First-principles data

SevenNet-l3i5 (machine-learned potential) predicts that CuCoAl (space group P-62m) has a stiffness matrix element C44 of 24.08 GPa, a ν (Hill average) of 0.375, a polycrystalline longitudinal sound velocity of 5.309 km s⁻¹, a shear sound speed (polycrystalline) of 2.377 km s⁻¹ and a Debye temperature from elastic constants of 346.3 K.